Computed values

Compound & Space group & Method & Surface energy σ [J m⁻²] \\
\hline
(101) Hf$_{2}$N surface & P4$_{2}$/mnm & r2SCAN+rVV10 & 2.84 \\